Computed values

Crystal & Space group & Case & Theory & Remark & Result \\
\hline
RuCrNb2(110) slab & No. 123 & 6.6 Å thin film & mBEEF & doubtful: it includes the strain energy of another functional's geometry & surface energy γ 2.56 J/m^2 \\
Al2V3HfC2 & No. 156 & neutral vanadium vacancy (Vac_V) (site 3 of 3), pure-element reservoirs, 32-atom supercell & PET-OMAD-S (machine-learned potential) & - & ΔEf 3.91 eV \\
ReMoTaS6 & - & neutral S vacancy (V_S) (next to 1 Re and 2 Ta) in a sheet, pure-element reservoirs, 27-atom supercell & HSE06 hybrid DFT & - & ΔEf 2.76 eV \\
CuK4RbSb2 & No. 166 & - & DD-RSH-CAM & - & calculated max. energy gap near EF 1.792 eV; calculated HOMO-LUMO gap 1.792 eV \\
Au3PdSr2Ba2 & No. 25 & - & MACE-MPA-0 (machine-learned potential) & - & mixing enthalpy with respect to Pmm2 Sr4PdAu3 and Pmm2 Ba4PdAu3 7.028 meV/atom \\
Sr3Li4Ge2N6 & No. 12 & - & r2SCAN meta-GGA & - & calculated max. energy gap near EF 2.703 eV; calculated HOMO-LUMO gap 2.703 eV \\
PuSrO4 & No. 166 & Ta dopant on a Pu site (Ta_Pu), 14.3% Ta substitution & GGA-PBEsol & - & c 18.07 angstrom; avg. dopant–NN distance (2 neighbors) 1.939 angstrom; relative change in mean atomic volume 0.792 % \\
NiCoFe & - & (001) thin film, ca. 11 Å thick, in the ordered crystal's own setting, outermost Fe sites occupied by Cu & r2SCAN meta-GGA & - & electron work function 4.35 eV \\
AgNi4La2P3 & No. 115 & - & HSE06 hybrid DFT & - & N(E) within ~0.4 eV of EF 0.346 states/eV per atom \\
AlIn2As3(10-10) slab & No. 186 & 10.9 Å thin film & PET-OMat-S (machine-learned potential) & - & surface energy γ 0.42 J/m^2 \\
Zn7Ni5Zr & No. 5 & - & r2SCAN meta-GGA & - & a 9.673 angstrom; unit cell dimension b 8.304 angstrom; c 4.909 angstrom \\
Ni3PdCo4(010) slab & No. 12 & 3.8 Å thin film & r2SCAN meta-GGA & doubtful & spin polarisation in the vicinity of the Fermi level -72.80 % \\